First-principles data

compound  symmetry  system  theory  work function [eV]
CaMg<sub>4</sub>Zn(101) slab  No. 51  -  r2SCAN meta-GGA  3.22
Pt<sub>5</sub>Ge(023) slab  No. 12  -  r2SCAN meta-GGA  5.44
In<sub>2</sub>Sb<sub>2</sub>Se<sub>5</sub>(0001) slab  No. 164  -  r2SCAN+rVV10  4.69
Sc2Zr3N4  P-3m1  (10-13) surface  r2SCAN meta-GGA  2.74
KBa2Nb3O9  P-3m1  (10-10) surface  r2SCAN meta-GGA  2.62
Sc<sub>4</sub>Mg<sub>3</sub>Zn(110) slab  No. 123  -  r2SCAN meta-GGA  3.77
LuCuAsO(201) slab  No. 129  -  r2SCAN meta-GGA  4.08
Li<sub>5</sub>MgIn<sub>2</sub>(11-20) slab  No. 166  -  r2SCAN meta-GGA  3.70
V5B6  Cmmm  (081) surface  r2SCAN meta-GGA  4.74
Ba<sub>3</sub>Au<sub>4</sub>Sn<sub>4</sub>(103) slab  No. 71  -  r2SCAN meta-GGA  3.00
ScZr2N3  Immm  (103) surface  r2SCAN meta-GGA  2.01
Sc<sub>2</sub>CoIn<sub>8</sub>(101) slab  No. 123  ISPIN = 1  r2SCAN meta-GGA  4.01
Mg<sub>2</sub>Ni<sub>3</sub>Zn(21-30) slab  No. 194  ISPIN = 1  r2SCAN meta-GGA  3.97
V<sub>2</sub>B<sub>3</sub>(170) slab  No. 63  -  r2SCAN meta-GGA  4.70
Nb<sub>8</sub>V(110) slab  No. 139  -  r2SCAN meta-GGA  4.56
Sr7Bi3O2  I4/mmm  (110) surface  r2SCAN+rVV10  2.50
Mn<sub>3</sub>Fe(013) slab  No. 47  -  r2SCAN+rVV10  4.21
La2SbS5  Pbam  (100) surface  r2SCAN meta-GGA  5.39
Ba<sub>2</sub>CuSn<sub>3</sub>(110) slab  No. 69  -  r2SCAN+rVV10  3.39
Ti2MnB2  P4/mbm  (201) surface, no spin  r2SCAN meta-GGA  4.38
Sc<sub>3</sub>SiS<sub>2</sub>(105) slab  No. 71  -  GGA-PBEsol  3.39
Zr<sub>2</sub>GaN(10-11) slab  No. 194  -  r2SCAN meta-GGA  3.78
Y<sub>2</sub>PS(10-14) slab  No. 166  -  r2SCAN meta-GGA  2.68
SrAg4Si2  Cmmm  (010) surface  r2SCAN meta-GGA  3.63
ZrAsTe(011) slab  No. 71  -  r2SCAN+D4  5.10
LiAg<sub>6</sub>F<sub>12</sub>(12-32) slab  No. 148  -  r2SCAN meta-GGA  6.78
Ta8Fe  I4/mmm  (100) surface  r2SCAN meta-GGA  3.90
Fe4Ni5Zn  Pmmm  (001) surface  r2SCAN meta-GGA  4.53
VAu<sub>4</sub>(110) slab  No. 87  -  r2SCAN meta-GGA  4.88
Co5B2P  I4/mcm  (001) surface  r2SCAN meta-GGA  4.94
Fe2Pd  Fd-3m  (100) surface  r2SCAN meta-GGA  4.08
LuPd<sub>2</sub>Si(301) slab  No. 62  -  r2SCAN meta-GGA  4.22